Relaxed structures from a DFT study of the reaction W-O + H2 → W-H + H-O of one molecule with one W-O bond in amorphous WO3

They can include metastable forms, forms that only their symmetry keeps from distorting, and reference structures, such as a clean host or a free molecule. Many lattices were held, and may come from another functional. Learned potentials proposed many of the starting structures, and made any amorphous part.

A cell of the film with the gas or its products, at a minimum along the reaction's path (2 H, 81 O and 27 W atoms), relaxed in r2SCAN+rVV10:
110
Lattice="13.3709 -1.4436 -0.6375 -1.4466 11.2492 -0.8458 -0.6031 -0.8131 14.2125" pbc="T T T"
O 10.446 9.084 -0.858
W 4.966 8.279 -0.67
O 6.435 4.526 -0.59
O 1.615 6.665 -0.639
O 10.862 0.445 -0.492
O 12.186 4.388 -0.33
O -0.331 8.295 -0.346
W 1.394 8.744 -0.108
O 5.694 6.951 0.079
O 3.296 8.404 0.144
O 5.799 9.701 0.196
O 1.892 1.897 0.27
W 6.994 0.279 0.441
O 1.326 10.487 0.425
O 4.369 2.735 0.685
W 3.528 1.103 1.058
O 5.237 0.411 1.319
O 7.916 1.07 1.617
O 1.28 8.245 1.871
O 6.157 7.352 2.705
O 3.03 1.401 2.771
O 3.365 9.725 3.074
W 1.761 9.216 3.324
O 0.748 10.727 3.505
O 3.147 3.309 4.415
W 6.106 7.03 4.367
O 4.393 5.913 4.48
O 6.85 5.314 4.587
W 2.497 1.391 4.718
O 1.667 8.247 4.835
O 7.665 7.804 5.015
O 5.04 8.506 5.12
O 0.942 1.833 5.251
W 3.607 4.637 5.507
O 2.033 5.731 5.508
O 7.926 3.106 5.931
O -0.439 6.811 5.899
O 3.494 1.181 6.099
O 5.218 4.091 6.213
W 7.138 4.544 6.335
W 1.146 7.109 6.42
O 8.489 5.829 6.518
O 5.891 6.691 6.701
W 8.082 7.69 6.927
O 3.237 7.638 6.992
W 4.896 8.293 6.958
O 9.616 8.4 7.068
O 2.807 4.151 7.171
O 6.826 8.996 7.205
O 0.777 8.805 7.3
O 4.531 10.009 7.653
O 1.177 6.03 7.992
O 11.794 4.166 8.273
O 7.146 4.475 8.251
O 8.121 0.675 8.352
O 0.478 3.403 8.516
W -0.051 9.804 8.62
W 1.826 4.408 8.739
O 7.763 6.991 8.729
H 10.803 0.189 8.881
O 0.147 -0.377 9.047
H 11.292 -0.363 8.988
O 5.104 7.801 8.957
O 5.261 1.202 9.142
O -1.169 8.307 9.098
O 2.726 0.053 9.196
W 11.426 5.433 9.342
O 2.988 2.874 9.394
O 9.637 5.364 9.444
O 3.397 5.642 9.427
W 6.996 0.087 9.472
W 7.541 5.5 9.803
W 3.708 1.345 10.02
O 5.804 5.618 10.281
W 4.318 6.912 10.259
O 0.576 9.82 10.348
O 2.907 8.182 10.368
O 7.889 -0.983 10.58
O 1.403 4.785 10.673
O 7.189 1.454 10.846
O 7.886 3.939 10.795
O 11.022 7.235 10.927
O 8.689 8.967 10.982
O 4.403 -0.261 11.134
W 2.272 9.69 11.345
O 9.644 0.784 11.403
O 8 6.513 11.356
O 2.15 1.373 11.493
O 4.604 2.298 11.506
O 10.304 3.296 11.507
O -1.104 6.287 11.535
W 8.613 2.416 11.587
O 5.194 7.561 11.848
W 9.555 7.457 11.876
O 3.231 6.119 12.132
O -0.528 0.74 12.274
W 9.302 -0.747 12.371
W 1.906 4.846 12.419
O 1.146 8.366 12.393
O 3.65 9.432 12.507
W 11.227 4.577 12.555
W 0.873 1.594 12.741
O 0.489 3.362 12.71
O 9.838 5.656 12.891
O 8.238 2.461 13.239
O 3.06 3.648 13.163
O 7.686 -0.864 13.269
W 4.719 2.483 13.318
O 3.049 -0.305 13.433
O 5.758 0.95 13.61

A cell of the film with the gas or its products, at a minimum along the reaction's path (2 H, 81 O and 27 W atoms), relaxed in r2SCAN+rVV10:
110
Lattice="13.3709 -1.4436 -0.6375 -1.4466 11.2492 -0.8458 -0.6031 -0.8131 14.2125" pbc="T T T"
O 10.403 9.135 -0.858
O 6.484 4.583 -0.651
W 5.015 8.328 -0.672
O 1.667 6.724 -0.608
O 10.845 0.464 -0.533
O -0.285 8.356 -0.296
O 12.225 4.46 -0.24
W 1.448 8.799 -0.076
O 5.75 7.008 0.086
O 3.355 8.466 0.159
O 5.872 9.763 0.15
O 1.951 1.964 0.3
W 7.049 0.331 0.376
O 1.398 10.541 0.448
O 4.436 2.795 0.676
W 3.606 1.163 1.06
O 5.321 0.476 1.305
O 8.032 1.119 1.502
O 1.344 8.299 1.899
O 6.233 7.363 2.748
O 3.117 1.458 2.778
O 3.373 9.844 3.126
W 1.775 9.303 3.347
O 2.18 -0.452 4.324
O 3.118 3.384 4.417
W 6.164 7.055 4.413
O 4.434 5.943 4.475
W 2.446 1.471 4.682
O 6.887 5.339 4.65
O 1.664 8.351 4.869
O 0.851 1.911 5.081
O 7.688 7.858 5.073
O 5.047 8.535 5.119
W 3.623 4.696 5.51
O 2.086 5.839 5.541
O -0.417 6.836 5.892
O 7.883 3.062 5.957
O 3.331 1.277 6.141
O 5.216 4.108 6.216
W 7.146 4.518 6.389
W 1.145 7.194 6.436
O 10.061 7.919 6.371
O 8.552 5.723 6.591
O 5.854 6.715 6.73
W 8.461 7.643 6.868
W 4.919 8.311 6.944
O 3.238 7.761 7.035
O 2.812 4.222 7.183
O 6.969 9.008 7.162
O 0.714 8.87 7.318
O 1.194 6.116 8.01
H 7.098 9.461 8.023
H 8.945 8.707 8.113
O 8.04 0.888 8.259
O 11.877 4.152 8.347
O 7.108 4.394 8.298
O 6.103 -1.179 8.458
O 0.484 3.488 8.518
W 1.836 4.487 8.744
O 7.869 6.887 8.682
W -0.106 9.836 8.677
O 5.16 7.886 8.973
O 5.222 1.238 9.134
O 0.061 -0.347 9.199
O 2.661 0.103 9.217
O -1.17 8.306 9.15
W 6.994 0.234 9.42
O 2.969 2.923 9.403
W 11.467 5.416 9.406
O 3.429 5.707 9.422
O 9.681 5.301 9.485
W 7.57 5.496 9.79
W 3.665 1.386 10.023
O 5.833 5.668 10.27
W 4.368 6.968 10.251
O 8.028 -0.908 10.367
O 2.935 8.229 10.368
O 0.57 9.848 10.379
O 1.431 4.855 10.69
O 7.911 3.938 10.828
O 7.212 1.469 10.874
O 11.023 7.233 10.955
O 8.69 8.973 10.95
O 4.381 -0.222 11.126
W 2.29 9.72 11.347
O 9.696 0.827 11.354
O 8.022 6.501 11.375
O 2.153 1.42 11.518
O 4.606 2.342 11.483
W 8.662 2.445 11.618
O 10.337 3.341 11.603
O -1.065 6.305 11.611
O 5.235 7.613 11.841
W 9.545 7.471 11.889
O 3.272 6.178 12.147
W 9.325 -0.719 12.304
O -0.521 0.814 12.347
W 1.943 4.911 12.433
O 1.18 8.408 12.413
O 3.679 9.478 12.498
W 11.265 4.637 12.638
O 0.522 3.43 12.742
W 0.895 1.66 12.784
O 9.869 5.706 12.964
O 7.677 -0.827 13.13
O 3.097 3.702 13.161
O 8.276 2.445 13.268
W 4.757 2.541 13.288
O 3.085 -0.261 13.448
O 5.792 1.003 13.565

A cell of the film after the reaction (2 H, 81 O and 27 W atoms), relaxed in r2SCAN+rVV10:
110
Lattice="13.3709 -1.4436 -0.6375 -1.4466 11.2492 -0.8458 -0.6031 -0.8131 14.2125" pbc="T T T"
O 10.442 9.113 -0.835
W 5.012 8.339 -0.687
O 6.467 4.565 -0.616
O 1.666 6.718 -0.613
O 10.954 0.564 -0.502
O 12.219 4.449 -0.262
O -0.288 8.338 -0.331
W 1.441 8.791 -0.102
O 5.758 7.011 0.044
O 3.347 8.464 0.143
O 5.836 9.759 0.197
O 1.91 1.943 0.27
O 1.359 10.535 0.422
W 7.018 0.338 0.471
O 4.394 2.783 0.678
W 3.549 1.155 1.054
O 5.26 0.462 1.326
O 7.915 1.139 1.659
O 1.334 8.294 1.875
O 6.157 7.316 2.683
O 3.047 1.446 2.768
O 3.369 9.829 3.099
W 1.777 9.277 3.331
O 2.18 -0.482 4.33
O 3.188 3.331 4.441
W 6.141 7.047 4.356
O 4.401 5.929 4.505
O 6.84 5.315 4.629
W 2.505 1.429 4.716
O 1.68 8.307 4.846
O 7.682 7.836 4.943
O 4.991 8.49 5.061
O 0.947 1.881 5.234
W 3.609 4.677 5.532
O 2.028 5.773 5.519
O -0.437 6.858 5.89
O 7.876 3.086 5.97
O 3.478 1.182 6.108
O 5.199 4.183 6.305
W 7.152 4.558 6.375
W 1.143 7.162 6.412
O 9.945 7.992 6.374
O 8.535 5.768 6.567
O 6.003 6.818 6.719
W 8.342 7.714 6.843
W 4.912 8.329 6.904
O 6.898 9.145 6.906
O 3.276 7.652 6.975
O 2.766 4.184 7.183
O 0.784 8.85 7.311
O 4.559 10.036 7.621
H 8.558 -1.163 7.91
O 1.176 6.1 8
H 8.753 8.836 8.056
O 11.845 4.15 8.319
O 7.134 4.44 8.303
O 8.155 0.534 8.382
O 0.468 3.477 8.566
W -0.059 9.829 8.647
O 7.874 6.952 8.671
W 1.82 4.484 8.752
O 5.153 7.872 8.923
O 0.087 -0.392 9.13
O 5.224 1.234 9.119
O -1.124 8.294 9.126
O 2.677 0.111 9.203
O 2.981 2.934 9.411
W 11.471 5.426 9.375
O 3.424 5.715 9.41
W 6.937 0.136 9.518
O 9.683 5.345 9.468
W 7.589 5.545 9.772
W 3.678 1.395 10.019
W 4.376 6.977 10.226
O 5.848 5.698 10.262
O 2.95 8.243 10.361
O 0.592 9.856 10.36
O 7.736 -0.976 10.634
O 1.431 4.864 10.692
O 7.207 1.553 10.782
O 7.94 4.007 10.849
O 11.029 7.264 10.934
O 8.695 9.026 11.014
O 4.413 -0.22 11.111
O 9.62 0.791 11.337
W 2.307 9.734 11.344
O 8.031 6.557 11.362
O 2.15 1.417 11.503
O 4.611 2.326 11.498
W 8.649 2.472 11.582
O 10.36 3.297 11.57
O -1.067 6.307 11.578
O 5.225 7.636 11.827
W 9.564 7.492 11.89
O 3.275 6.178 12.138
O -0.54 0.829 12.287
W 9.35 -0.676 12.414
W 1.954 4.912 12.43
O 1.19 8.408 12.394
O 3.691 9.5 12.502
W 11.267 4.615 12.604
O 0.518 3.431 12.725
W 0.876 1.66 12.751
O 9.873 5.688 12.911
O 8.258 2.455 13.232
O 3.096 3.696 13.158
O 7.752 -0.786 13.326
W 4.747 2.521 13.308
O 3.082 -0.256 13.432
O 5.789 0.994 13.61

A cell of the film with the gas or its products, at a minimum along the reaction's path (2 H, 81 O and 27 W atoms), relaxed in r2SCAN+rVV10:
110
Lattice="13.3709 -1.4436 -0.6375 -1.4466 11.2492 -0.8458 -0.6031 -0.8131 14.2125" pbc="T T T"
O 10.447 9.122 -0.858
W 4.961 8.317 -0.678
O 6.434 4.56 -0.603
O 10.861 0.499 -0.509
O -0.337 8.333 -0.355
O 12.19 4.426 -0.335
W 1.389 8.784 -0.119
O 5.686 6.989 0.075
O 3.29 8.442 0.132
O 5.792 9.74 0.189
O 1.884 1.933 0.257
W 6.985 0.316 0.432
O 1.32 10.526 0.413
O 4.363 2.773 0.67
W 3.518 1.144 1.047
O 5.228 0.45 1.308
O 7.899 1.111 1.612
O 1.278 8.281 1.858
O 6.178 7.393 2.705
O 3.023 1.445 2.757
O 3.403 9.713 3.049
W 1.791 9.237 3.311
H 5.82 1.619 3.766
O 2.255 -0.485 4.35
O 3.171 3.346 4.408
W 6.12 7.07 4.367
H 5.773 1.562 4.508
O 4.408 5.951 4.476
O 6.868 5.356 4.589
W 2.536 1.429 4.721
O 1.684 8.272 4.823
O 7.675 7.848 5.024
O 5.046 8.54 5.118
O 0.973 1.854 5.241
W 3.621 4.674 5.502
O 2.041 5.76 5.496
O 7.94 3.149 5.937
O -0.432 6.838 5.876
O 3.516 1.23 6.116
O 5.232 4.129 6.211
W 7.151 4.587 6.338
W 1.15 7.136 6.404
O 8.498 5.876 6.527
O 5.897 6.726 6.7
W 8.081 7.735 6.938
O 3.237 7.664 6.984
W 4.894 8.324 6.955
O 9.605 8.462 7.094
O 2.816 4.186 7.162
O 6.818 9.034 7.212
O 0.776 8.833 7.284
O 4.519 10.039 7.646
O 1.176 6.06 7.977
O 8.121 0.689 8.342
O 11.789 4.208 8.264
O 7.148 4.515 8.254
O 0.48 3.436 8.502
W -0.051 9.838 8.6
W 1.828 4.44 8.727
O 7.756 7.032 8.738
O 0.152 -0.344 9.016
O 5.099 7.833 8.953
O 5.259 1.236 9.127
O -1.174 8.348 9.089
O 2.728 0.086 9.181
W 11.423 5.474 9.335
O 2.987 2.908 9.383
O 9.634 5.404 9.443
O 3.394 5.676 9.419
W 6.99 0.116 9.463
W 7.535 5.539 9.808
W 3.707 1.378 10.006
O 5.798 5.651 10.283
W 4.31 6.948 10.255
O 0.575 9.856 10.331
O 2.902 8.218 10.36
O 7.872 -0.954 10.579
O 1.399 4.821 10.66
O 7.187 1.49 10.826
O 7.887 3.975 10.798
O 11.017 7.277 10.925
O 8.68 9.001 10.985
O 4.402 -0.225 11.122
W 2.265 9.73 11.334
O 9.642 0.81 11.369
O 7.995 6.549 11.361
O 2.145 1.41 11.478
O 4.601 2.332 11.492
O 10.306 3.325 11.505
O -1.109 6.326 11.528
W 8.614 2.444 11.571
O 5.191 7.598 11.842
W 9.552 7.493 11.878
O 3.227 6.157 12.121
O -0.534 0.781 12.257
W 9.296 -0.708 12.362
W 1.902 4.883 12.407
O 1.14 8.404 12.381
W 11.225 4.611 12.549
O 3.644 9.471 12.497
W 0.869 1.63 12.726
O 0.486 3.399 12.697
O 9.837 5.69 12.886
O 3.058 3.686 13.149
O 8.239 2.472 13.224
O 7.685 -0.824 13.267
W 4.715 2.519 13.305
O 3.042 -0.266 13.419
O 5.752 0.985 13.597
O 1.006 5.89 13.559

A cell of the film after the reaction (2 H, 81 O and 27 W atoms), relaxed in r2SCAN+rVV10:
110
Lattice="13.3709 -1.4436 -0.6375 -1.4466 11.2492 -0.8458 -0.6031 -0.8131 14.2125" pbc="T T T"
O 10.449 9.129 -0.834
W 5.039 8.292 -0.679
O 1.683 6.74 -0.587
O 10.908 0.494 -0.494
O 6.443 4.541 -0.542
O 12.238 4.444 -0.29
O -0.259 8.343 -0.285
W 1.472 8.772 -0.067
O 1.946 1.841 0.075
O 5.758 6.964 0.077
O 3.375 8.459 0.166
O 5.91 9.705 0.157
W 7.033 0.295 0.459
O 1.428 10.548 0.517
O 4.369 2.733 0.736
O 5.338 0.381 1.241
W 3.517 1.149 1.198
O 7.98 1.087 1.621
O 1.351 8.327 1.936
O 2.08 1.694 2.421
O 6.149 7.398 2.706
O 4.179 1.212 3.087
H 5.058 0.834 3.249
O 3.411 9.807 3.171
W 1.794 9.317 3.38
W 2.317 1.53 4.286
O 2.229 -0.389 4.382
O 3.092 3.376 4.373
W 6.114 7.07 4.368
O 4.385 5.958 4.478
O 6.839 5.349 4.582
O 1.66 8.35 4.875
O 7.678 7.833 5.008
O 5.057 8.544 5.129
O 0.922 1.933 5.163
H 3.503 1.34 5.526
W 3.588 4.683 5.491
O 2.042 5.808 5.523
O 7.891 3.131 5.92
O -0.42 6.889 5.946
O 5.196 4.119 6.188
W 7.126 4.579 6.337
O 8.494 5.852 6.497
W 1.165 7.17 6.477
O 5.899 6.719 6.703
W 8.109 7.711 6.922
O 3.255 7.696 7.003
W 4.923 8.333 6.97
O 9.643 8.426 7.045
O 2.796 4.183 7.155
O 6.855 9.02 7.198
O 0.817 8.858 7.357
O 1.206 6.073 8.019
O 7.153 4.512 8.24
O 8.167 0.726 8.335
O 11.864 4.214 8.321
O 6.019 -1.187 8.487
O 0.51 3.451 8.582
O 7.8 7.021 8.723
W -0.011 9.859 8.685
W 1.873 4.445 8.763
O 5.12 7.858 8.964
O 0.193 -0.31 9.127
O 5.305 1.25 9.145
O -1.126 8.361 9.146
O 2.787 0.092 9.206
O 3.044 2.918 9.379
W 11.472 5.48 9.384
O 3.434 5.686 9.423
W 7.053 0.132 9.463
O 9.687 5.409 9.452
W 7.549 5.54 9.808
W 3.757 1.393 10.031
O 5.827 5.663 10.264
W 4.303 6.991 10.266
O 2.905 8.227 10.392
O 0.617 9.899 10.405
O 7.958 -0.946 10.545
O 1.479 4.823 10.701
O 7.227 1.484 10.844
O 7.92 3.963 10.766
O 11.056 7.279 10.969
O 8.709 8.995 10.998
O 4.457 -0.2 11.159
O 9.688 0.837 11.395
O 2.162 1.425 11.45
O 8.039 6.527 11.364
W 2.324 9.796 11.418
O 4.615 2.348 11.531
W 8.649 2.457 11.586
O 10.335 3.358 11.554
O -1.058 6.341 11.588
O 5.257 7.563 11.831
W 9.575 7.5 11.898
O -0.569 0.832 12.171
O 3.27 6.164 12.155
W 9.344 -0.697 12.373
W 1.942 4.882 12.462
O 1.182 8.461 12.457
O 3.743 9.428 12.477
W 11.268 4.63 12.597
W 0.848 1.656 12.657
O 0.517 3.452 12.725
O 9.886 5.713 12.941
O 7.723 -0.797 13.231
O 8.252 2.509 13.232
O 3.087 3.691 13.21
W 4.743 2.489 13.351
O 3.178 -0.245 13.527
O 5.802 0.998 13.611

A cell of the film after the gas was taken out (81 O and 27 W atoms), relaxed in r2SCAN+rVV10:
108
Lattice="13.3709 -1.4436 -0.6375 -1.4466 11.2492 -0.8458 -0.6031 -0.8131 14.2125" pbc="T T T"
O 10.466 9.138 -0.878
W 5.001 8.329 -0.695
O 6.478 4.571 -0.612
O 10.9 0.517 -0.539
O 12.215 4.438 -0.352
O -0.297 8.343 -0.363
W 1.43 8.793 -0.125
O 5.732 7 0.049
O 3.333 8.455 0.124
O 5.839 9.75 0.168
O 1.93 1.944 0.254
W 7.032 0.327 0.413
O 1.362 10.534 0.409
O 4.407 2.783 0.663
W 3.568 1.151 1.041
O 5.276 0.459 1.297
O 7.955 1.119 1.587
O 1.314 8.287 1.852
O 6.159 7.405 2.679
O 3.066 1.446 2.754
O 3.378 9.788 3.067
W 1.778 9.264 3.307
O 2.202 -0.479 4.324
W 6.116 7.08 4.34
O 3.162 3.354 4.398
O 4.405 5.96 4.456
O 6.867 5.367 4.558
W 2.515 1.432 4.695
O 1.682 8.293 4.817
O 7.676 7.856 4.986
O 5.048 8.552 5.098
O 0.962 1.875 5.235
W 3.622 4.684 5.486
O 2.046 5.776 5.49
O 7.946 3.162 5.901
O -0.424 6.861 5.891
O 3.515 1.22 6.073
O 5.238 4.14 6.186
W 7.157 4.599 6.307
W 1.164 7.155 6.403
O 8.508 5.886 6.485
O 5.908 6.737 6.674
W 8.098 7.745 6.896
W 4.911 8.337 6.936
O 3.253 7.68 6.974
O 9.625 8.473 7.032
O 2.829 4.198 7.152
O 6.837 9.043 7.18
O 0.803 8.855 7.281
O 4.544 10.053 7.63
O 1.2 6.076 7.976
O 7.171 4.529 8.224
O 8.147 0.701 8.309
O 11.825 4.212 8.257
O 0.506 3.448 8.508
W -0.023 9.856 8.603
W 1.853 4.455 8.723
O 7.789 7.044 8.701
O 5.127 7.846 8.933
O 0.171 -0.33 9.034
O 5.286 1.248 9.115
O -1.139 8.355 9.079
O 2.751 0.104 9.178
W 11.458 5.482 9.322
W 7.022 0.13 9.438
O 3.018 2.925 9.377
O 9.667 5.42 9.417
O 3.424 5.688 9.408
W 7.57 5.553 9.775
W 3.738 1.394 10
W 4.345 6.959 10.239
O 5.834 5.666 10.257
O 2.936 8.232 10.347
O 0.604 9.869 10.331
O 7.911 -0.938 10.551
O 1.432 4.834 10.658
O 7.227 1.506 10.798
O 7.923 3.99 10.764
O 11.051 7.288 10.912
O 8.718 9.018 10.957
O 4.431 -0.212 11.114
O 9.681 0.828 11.341
O 8.029 6.564 11.33
W 2.302 9.738 11.325
O 2.186 1.424 11.478
O 4.641 2.348 11.483
W 8.653 2.462 11.543
O 10.342 3.348 11.481
O -1.071 6.342 11.517
O 5.227 7.611 11.822
W 9.581 7.507 11.857
O 3.264 6.171 12.109
W 9.335 -0.692 12.333
O -0.494 0.793 12.258
W 1.941 4.895 12.402
O 1.179 8.413 12.375
W 11.259 4.63 12.536
O 3.684 9.482 12.484
W 0.91 1.642 12.727
O 0.528 3.411 12.699
O 9.868 5.707 12.87
O 3.102 3.702 13.143
O 7.724 -0.811 13.24
O 8.276 2.49 13.195
W 4.757 2.532 13.295
O 3.082 -0.259 13.416
O 5.792 0.996 13.583
O 1.048 5.901 13.557
